crystal & symmetry & system & theory & surface energy [J/m²] \\
\hline
LaMg$_6$Ga$_2$ & P4/mmm & (1 1 1)-oriented surface & r2SCAN & 0.93 \\